Relaxed structures from a DFT study of interstitial Co at the 90° Shockley partial in Si (Fd-3m)

They can include metastable forms and reference structures, such as a clean host or a free molecule. Learned potentials proposed many of the starting structures, and made any amorphous part.

The defect in the dipole's cell (CoSi576, charge -1), relaxed in r2SCAN:
577
Lattice="18.8433 -18.9121 -0.0004 21.0148 18.9121 -0.0003 0 0 15.3992" pbc="T T T"
Si 16.464 -12.986 0.035
Si 23.086 -12.991 0.044
Si 18.677 -12.199 0.034
Si 25.258 -12.155 0.039
Si 11.952 -9.821 0.021
Si 7.474 -6.664 0.043
Si 9.703 -5.792 0.041
Si 31.747 -2.791 0.041
Si 30.831 3.472 0.028
Si 30.783 5.854 0.018
Si 32.993 6.708 0.028
Si 28.496 9.847 0.022
Si 15.162 12.176 0.02
Si 21.753 12.205 0.028
Si 17.339 13.003 0.026
Si 23.97 12.989 0.038
Si 21.011 -16.153 0.091
Si 16.562 -15.347 0.071
Si 9.693 -3.375 0.064
Si 5.065 -2.753 0.099
Si 25.899 -0.297 0.083
Si 35.366 2.765 0.073
Si 8.646 2.897 0.128
Si 4.343 3.567 0.097
Si 17.242 15.357 0.067
Si 23.87 15.351 0.078
Si 19.42 16.162 0.078
Si 31.445 -0.431 0.162
Si 37.954 -0.391 0.161
Si 2.483 0.4 0.176
Si 35.699 0.406 0.196
Si 4.739 -0.396 0.251
Si 9.088 0.618 0.531
Co 27.593 1.04 0.965
Si 11.356 0.628 1.427
Si 28.477 -0.782 1.521
Si 15.736 -0.397 1.699
Si 30.729 -6.78 1.847
Si 19.879 -3.554 1.848
Si 13.143 -3.476 1.826
Si 28.562 -3.047 1.813
Si 22.104 -2.751 1.849
Si 15.443 -2.743 1.827
Si 22.291 -0.404 1.837
Si 17.997 0.393 1.77
Si 24.507 0.375 1.82
Si 18.284 2.742 1.825
Si 11.775 2.91 1.786
Si 27.254 3.32 1.828
Si 20.523 3.541 1.844
Si 13.99 3.596 1.807
Si 27.341 5.744 1.826
Si 14.053 5.935 1.843
Si 21.934 -9.859 1.923
Si 15.296 -9.838 1.923
Si 28.517 -9.792 1.868
Si 17.525 -9.057 1.918
Si 24.126 -9.06 1.916
Si 10.808 -9.036 1.947
Si 17.552 -6.696 1.881
Si 24.128 -6.727 1.885
Si 26.326 -5.979 1.87
Si 13.08 -5.857 1.878
Si 19.78 -5.908 1.88
Si 32.894 -5.941 1.929
Si 26.344 -3.66 1.853
Si 24.93 2.697 1.885
Si 20.634 5.901 1.873
Si 29.589 6.594 1.928
Si 16.259 6.704 1.867
Si 22.87 6.687 1.882
Si 9.686 6.803 1.863
Si 16.279 9.049 1.899
Si 29.602 9.007 1.946
Si 22.901 9.051 1.914
Si 11.901 9.815 1.859
Si 25.135 9.83 1.92
Si 18.477 9.852 1.911
Si 18.438 12.207 1.945
Si 17.697 -16.146 2.004
Si 19.892 -15.355 2.008
Si 13.099 -13.01 1.963
Si 19.785 -13.001 1.965
Si 15.324 -12.208 1.956
Si 21.98 -12.209 1.963
Si 10.822 -6.629 1.954
Si 6.318 -5.894 1.972
Si 32.821 -3.596 1.963
Si 6.244 -3.52 2.011
Si 34.969 -2.751 1.989
Si 8.464 -2.652 2.025
Si 31.961 2.687 1.999
Si 5.441 2.766 2.032
Si 34.187 3.53 1.992
Si 7.568 3.661 2.041
Si 7.509 5.993 1.97
Si 25.108 12.204 1.956
Si 20.638 12.999 1.956
Si 20.533 15.355 1.995
Si 22.731 16.146 2.009
Si 1.413 -0.404 2.094
Si 34.542 -0.41 2.102
Si 39.021 0.407 2.08
Si 32.221 0.328 2.228
Si 5.807 0.419 2.2
Si 8.086 -0.314 2.389
Si 12.371 -0.305 3.423
Si 27.737 0.388 3.443
Si 14.663 0.404 3.601
Si 12.021 -2.648 3.743
Si 19.028 -0.401 3.728
Si 14.996 2.748 3.724
Si 10.775 3.76 3.736
Si 18.633 -9.848 3.849
Si 25.221 -9.831 3.845
Si 14.164 -9.053 3.844
Si 20.846 -9.058 3.844
Si 27.419 -9.059 3.803
Si 14.191 -6.672 3.808
Si 20.867 -6.701 3.812
Si 27.412 -6.743 3.792
Si 29.634 -6.072 3.772
Si 16.444 -5.906 3.801
Si 23.077 -5.901 3.808
Si 29.641 -3.771 3.758
Si 16.539 -3.543 3.762
Si 23.161 -3.548 3.782
Si 18.796 -2.756 3.77
Si 25.372 -2.756 3.773
Si 25.536 -0.397 3.751
Si 21.258 0.408 3.759
Si 28.36 2.672 3.791
Si 21.578 2.753 3.785
Si 17.219 3.536 3.754
Si 23.837 3.539 3.79
Si 17.325 5.893 3.787
Si 23.969 5.896 3.808
Si 10.781 6.065 3.775
Si 26.241 6.619 3.771
Si 12.999 6.743 3.772
Si 19.541 6.694 3.8
Si 26.262 9.015 3.829
Si 12.999 9.064 3.786
Si 19.572 9.053 3.831
Si 21.788 9.843 3.842
Si 15.192 9.851 3.82
Si 15.153 12.191 3.849
Si 21.01 -16.157 3.939
Si 16.555 -15.354 3.921
Si 16.457 -12.994 3.886
Si 23.083 -12.997 3.894
Si 18.671 -12.208 3.885
Si 25.255 -12.163 3.89
Si 11.925 -9.857 3.872
Si 7.473 -6.668 3.891
Si 9.702 -5.794 3.89
Si 9.693 -3.377 3.914
Si 31.753 -2.86 3.921
Si 5.067 -2.754 3.947
Si 35.357 2.758 3.924
Si 30.712 3.368 3.895
Si 4.342 3.564 3.946
Si 30.706 5.783 3.876
Si 32.941 6.656 3.882
Si 28.493 9.843 3.868
Si 21.754 12.203 3.875
Si 17.334 13.006 3.869
Si 23.971 12.988 3.885
Si 23.872 15.35 3.925
Si 17.229 15.359 3.908
Si 19.41 16.16 3.921
Si 37.912 -0.397 3.987
Si 2.485 0.398 4.023
Si 35.635 0.392 4.014
Si 8.65 2.897 3.978
Si 4.741 -0.397 4.099
Si 31.228 -0.585 4.244
Si 9.094 0.619 4.38
Si 28.958 -0.594 5.174
Si 11.361 0.629 5.278
Si 28.614 -2.882 5.624
Si 15.721 -0.397 5.564
Si 17.972 0.396 5.646
Si 11.777 2.912 5.637
Si 28.52 -9.803 5.723
Si 30.733 -6.794 5.705
Si 17.549 -6.696 5.733
Si 24.154 -6.7 5.733
Si 13.079 -5.857 5.729
Si 19.779 -5.906 5.732
Si 26.359 -5.932 5.713
Si 26.409 -3.596 5.685
Si 13.141 -3.476 5.678
Si 19.878 -3.548 5.703
Si 15.439 -2.744 5.682
Si 22.107 -2.743 5.706
Si 22.322 -0.389 5.685
Si 24.55 0.409 5.687
Si 18.269 2.744 5.687
Si 24.937 2.748 5.712
Si 20.503 3.548 5.709
Si 27.244 3.491 5.712
Si 13.992 3.596 5.658
Si 14.054 5.935 5.693
Si 20.629 5.906 5.726
Si 27.326 5.862 5.73
Si 16.26 6.706 5.713
Si 22.866 6.695 5.735
Si 9.688 6.795 5.715
Si 16.278 9.052 5.74
Si 11.903 9.803 5.714
Si 17.698 -16.146 5.85
Si 13.088 -13.021 5.811
Si 19.788 -12.998 5.814
Si 15.316 -12.214 5.804
Si 21.985 -12.203 5.813
Si 15.29 -9.843 5.773
Si 21.944 -9.849 5.773
Si 17.521 -9.059 5.768
Si 10.81 -9.031 5.798
Si 24.139 -9.043 5.766
Si 10.823 -6.626 5.804
Si 32.907 -5.97 5.786
Si 6.318 -5.895 5.82
Si 32.842 -3.636 5.834
Si 34.979 -2.759 5.844
Si 31.952 2.656 5.841
Si 34.177 3.519 5.838
Si 7.509 5.99 5.82
Si 29.59 6.62 5.793
Si 29.606 9.025 5.797
Si 22.898 9.055 5.765
Si 25.136 9.824 5.761
Si 18.478 9.851 5.758
Si 18.438 12.206 5.788
Si 25.11 12.199 5.8
Si 20.638 12.997 5.803
Si 20.532 15.354 5.838
Si 19.895 -15.354 5.855
Si 6.245 -3.522 5.859
Si 8.465 -2.653 5.874
Si 1.402 -0.407 5.93
Si 39.002 0.402 5.906
Si 5.443 2.765 5.88
Si 7.569 3.659 5.889
Si 22.731 16.145 5.853
Si 34.585 -0.414 5.976
Si 5.814 0.418 6.046
Si 32.287 0.305 6.117
Si 8.09 -0.314 6.236
Si 28.02 0.308 7.242
Si 12.367 -0.304 7.28
Si 25.728 -0.395 7.517
Si 14.658 0.406 7.465
Si 27.422 -9.048 7.65
Si 27.421 -6.729 7.637
Si 29.637 -6.042 7.611
Si 29.64 -3.734 7.567
Si 16.542 -3.541 7.615
Si 23.193 -3.531 7.626
Si 18.8 -2.752 7.626
Si 25.415 -2.74 7.607
Si 12.02 -2.647 7.595
Si 19.05 -0.399 7.581
Si 21.294 0.41 7.616
Si 28.388 2.647 7.595
Si 14.992 2.75 7.582
Si 21.596 2.76 7.631
Si 17.213 3.541 7.614
Si 23.859 3.549 7.643
Si 10.773 3.758 7.589
Si 17.323 5.899 7.639
Si 10.78 6.063 7.629
Si 12.999 6.737 7.623
Si 13.003 9.056 7.639
Si 16.46 -12.99 7.733
Si 23.088 -12.993 7.743
Si 18.674 -12.203 7.732
Si 25.258 -12.158 7.739
Si 11.928 -9.852 7.721
Si 18.639 -9.843 7.697
Si 25.226 -9.824 7.695
Si 14.167 -9.05 7.694
Si 20.853 -9.049 7.693
Si 7.473 -6.66 7.742
Si 14.193 -6.669 7.659
Si 20.88 -6.691 7.659
Si 16.446 -5.904 7.653
Si 23.094 -5.887 7.655
Si 9.702 -5.79 7.741
Si 30.727 3.374 7.739
Si 30.718 5.791 7.727
Si 23.967 5.91 7.663
Si 19.541 6.695 7.656
Si 26.221 6.679 7.66
Si 32.949 6.661 7.732
Si 19.571 9.053 7.682
Si 26.252 9.055 7.696
Si 15.199 9.833 7.67
Si 21.788 9.843 7.695
Si 28.493 9.854 7.721
Si 15.168 12.166 7.701
Si 21.754 12.203 7.724
Si 17.342 12.998 7.719
Si 23.972 12.985 7.731
Si 21.015 -16.154 7.785
Si 16.561 -15.35 7.766
Si 9.692 -3.374 7.765
Si 31.775 -2.887 7.781
Si 5.067 -2.754 7.794
Si 37.945 -0.396 7.839
Si 35.365 2.757 7.769
Si 8.647 2.897 7.828
Si 4.346 3.566 7.793
Si 23.873 15.347 7.771
Si 17.246 15.352 7.757
Si 19.423 16.157 7.769
Si 4.744 -0.397 7.939
Si 2.491 0.4 7.856
Si 35.684 0.398 7.871
Si 31.324 -0.606 8.141
Si 9.085 0.618 8.232
Si 29.066 -0.608 9.095
Si 11.349 0.629 9.13
Si 15.74 -0.394 9.417
Si 30.736 -6.784 9.545
Si 26.438 -3.576 9.535
Si 13.145 -3.472 9.529
Si 19.901 -3.537 9.55
Si 28.656 -2.889 9.479
Si 15.445 -2.74 9.534
Si 22.426 -0.383 9.512
Si 18.002 0.396 9.503
Si 24.699 0.403 9.489
Si 18.286 2.746 9.537
Si 11.772 2.91 9.489
Si 27.284 3.479 9.529
Si 13.986 3.598 9.512
Si 14.052 5.936 9.546
Si 15.299 -9.835 9.622
Si 21.952 -9.84 9.622
Si 28.518 -9.791 9.574
Si 17.53 -9.051 9.617
Si 10.815 -9.025 9.648
Si 24.146 -9.032 9.615
Si 17.561 -6.689 9.582
Si 24.167 -6.687 9.582
Si 32.923 -5.995 9.632
Si 13.082 -5.853 9.579
Si 19.793 -5.897 9.581
Si 26.372 -5.915 9.56
Si 22.138 -2.732 9.551
Si 24.981 2.75 9.554
Si 20.526 3.544 9.565
Si 20.633 5.905 9.582
Si 27.344 5.859 9.572
Si 29.602 6.629 9.642
Si 16.258 6.707 9.568
Si 22.869 6.691 9.597
Si 9.685 6.804 9.566
Si 29.611 9.033 9.646
Si 16.28 9.051 9.598
Si 22.899 9.056 9.621
Si 11.903 9.812 9.558
Si 18.479 9.849 9.61
Si 25.13 9.841 9.628
Si 18.443 12.202 9.639
Si 17.713 -16.14 9.693
Si 19.906 -15.347 9.701
Si 13.102 -13.013 9.659
Si 19.796 -12.991 9.661
Si 15.327 -12.206 9.652
Si 21.991 -12.195 9.661
Si 10.825 -6.621 9.654
Si 6.315 -5.89 9.672
Si 32.877 -3.67 9.676
Si 6.242 -3.517 9.71
Si 35.001 -2.764 9.691
Si 8.461 -2.651 9.724
Si 39.054 0.413 9.741
Si 31.976 2.662 9.688
Si 5.439 2.767 9.731
Si 34.196 3.528 9.683
Si 7.567 3.661 9.74
Si 7.508 5.994 9.671
Si 25.104 12.212 9.659
Si 20.642 12.996 9.654
Si 20.539 15.352 9.689
Si 22.737 16.144 9.702
Si 1.434 -0.404 9.771
Si 34.651 -0.412 9.825
Si 5.801 0.418 9.897
Si 32.377 0.319 9.976
Si 8.08 -0.313 10.088
Si 12.364 -0.304 11.125
Si 28.1 0.328 11.128
Si 14.654 0.407 11.305
Si 29.67 -3.743 11.423
Si 12.018 -2.646 11.443
Si 19.113 -0.397 11.427
Si 25.802 -0.382 11.396
Si 14.994 2.75 11.428
Si 28.432 2.667 11.428
Si 10.77 3.76 11.438
Si 18.648 -9.834 11.546
Si 25.228 -9.817 11.546
Si 14.175 -9.041 11.543
Si 20.861 -9.04 11.542
Si 27.421 -9.032 11.503
Si 14.201 -6.662 11.507
Si 20.892 -6.681 11.509
Si 27.423 -6.708 11.495
Si 29.648 -6.047 11.461
Si 16.456 -5.896 11.501
Si 23.107 -5.874 11.504
Si 16.557 -3.534 11.463
Si 23.214 -3.517 11.477
Si 18.821 -2.746 11.473
Si 25.439 -2.723 11.458
Si 21.392 0.398 11.467
Si 21.633 2.752 11.483
Si 17.217 3.541 11.46
Si 23.905 3.525 11.507
Si 17.322 5.899 11.49
Si 23.985 5.892 11.516
Si 10.779 6.065 11.477
Si 12.997 6.746 11.474
Si 19.539 6.697 11.506
Si 26.241 6.66 11.512
Si 26.26 9.044 11.546
Si 12.999 9.068 11.489
Si 19.571 9.055 11.534
Si 15.198 9.839 11.528
Si 21.788 9.845 11.548
Si 21.011 -16.153 11.638
Si 16.584 -15.338 11.611
Si 16.475 -12.979 11.58
Si 23.087 -12.99 11.593
Si 18.686 -12.193 11.581
Si 25.258 -12.153 11.59
Si 11.937 -9.842 11.57
Si 7.473 -6.658 11.591
Si 9.702 -5.788 11.59
Si 9.691 -3.373 11.614
Si 31.821 -2.919 11.612
Si 5.065 -2.752 11.648
Si 35.396 2.771 11.609
Si 30.761 3.396 11.583
Si 4.343 3.568 11.646
Si 30.736 5.806 11.573
Si 32.965 6.674 11.58
Si 28.496 9.857 11.571
Si 15.169 12.172 11.565
Si 21.753 12.206 11.579
Si 17.347 12.994 11.569
Si 23.969 12.992 11.589
Si 17.253 15.343 11.609
Si 23.87 15.353 11.627
Si 19.429 16.157 11.619
Si 38.012 -0.39 11.668
Si 2.481 0.4 11.72
Si 35.79 0.421 11.681
Si 8.645 2.897 11.678
Si 4.737 -0.396 11.799
Si 31.448 -0.633 11.952
Si 9.084 0.619 12.081
Si 29.241 -0.63 12.898
Si 11.351 0.629 12.978
Si 15.737 -0.395 13.248
Si 28.662 -2.87 13.312
Si 17.998 0.395 13.321
Si 11.772 2.91 13.336
Si 28.519 -9.792 13.42
Si 30.735 -6.776 13.404
Si 17.567 -6.682 13.43
Si 24.172 -6.674 13.437
Si 13.085 -5.851 13.427
Si 19.8 -5.891 13.429
Si 26.372 -5.876 13.418
Si 13.146 -3.471 13.375
Si 19.917 -3.532 13.4
Si 26.434 -3.526 13.412
Si 15.445 -2.74 13.377
Si 22.159 -2.727 13.409
Si 22.514 -0.387 13.39
Si 24.837 0.371 13.44
Si 18.289 2.743 13.378
Si 25.035 2.724 13.426
Si 20.53 3.542 13.401
Si 27.338 3.453 13.38
Si 13.986 3.598 13.358
Si 27.368 5.839 13.426
Si 14.051 5.937 13.394
Si 20.634 5.902 13.425
Si 16.257 6.707 13.418
Si 22.871 6.685 13.439
Si 9.686 6.803 13.413
Si 11.902 9.819 13.414
Si 13.123 -12.992 13.506
Si 19.794 -12.99 13.514
Si 15.343 -12.192 13.5
Si 21.99 -12.192 13.512
Si 15.308 -9.824 13.471
Si 21.953 -9.836 13.472
Si 10.82 -9.019 13.497
Si 17.537 -9.044 13.465
Si 24.148 -9.022 13.466
Si 10.827 -6.618 13.502
Si 32.919 -5.975 13.497
Si 6.317 -5.893 13.523
Si 35.003 -2.767 13.536
Si 32.026 2.695 13.518
Si 34.228 3.553 13.521
Si 7.509 5.993 13.52
Si 29.618 6.638 13.491
Si 29.616 9.037 13.493
Si 16.279 9.051 13.451
Si 22.901 9.05 13.468
Si 25.134 9.833 13.476
Si 18.477 9.852 13.462
Si 18.439 12.207 13.496
Si 25.107 12.206 13.508
Si 20.638 13 13.508
Si 20.535 15.357 13.545
Si 17.703 -16.14 13.552
Si 19.899 -15.348 13.556
Si 32.86 -3.644 13.555
Si 6.242 -3.519 13.561
Si 8.462 -2.652 13.575
Si 1.415 -0.402 13.641
Si 34.788 -0.403 13.613
Si 39.024 0.41 13.624
Si 5.439 2.767 13.582
Si 7.566 3.661 13.59
Si 22.732 16.149 13.559
Si 5.803 0.419 13.75
Si 32.592 0.377 13.702
Si 8.082 -0.314 13.939
Si 12.369 -0.305 14.972
Si 29.315 0.381 15.013
Si 14.662 0.405 15.148
Si 19.076 -0.398 15.248
Si 28.611 2.665 15.22
Si 27.423 -9.036 15.346
Si 27.42 -6.713 15.336
Si 29.641 -6.023 15.316
Si 16.456 -5.894 15.349
Si 29.641 -3.709 15.271
Si 16.551 -3.534 15.307
Si 23.231 -3.505 15.339
Si 18.81 -2.749 15.313
Si 12.021 -2.647 15.292
Si 21.33 0.398 15.268
Si 14.995 2.749 15.273
Si 21.622 2.748 15.321
Si 17.219 3.538 15.303
Si 23.894 3.521 15.338
Si 10.771 3.76 15.287
Si 17.324 5.896 15.338
Si 10.779 6.065 15.325
Si 26.236 6.646 15.345
Si 12.998 6.742 15.323
Si 13 9.063 15.338
Si 18.643 -9.838 15.396
Si 25.227 -9.82 15.393
Si 14.184 -9.029 15.393
Si 20.856 -9.043 15.392
Si 14.204 -6.655 15.356
Si 20.889 -6.682 15.359
Si 23.102 -5.868 15.358
Si 25.446 -2.65 15.353
Si 23.979 5.887 15.356
Si 19.541 6.694 15.352
Si 26.263 9.033 15.393
Si 19.571 9.053 15.383
Si 15.196 9.841 15.38
Si 21.788 9.843 15.394
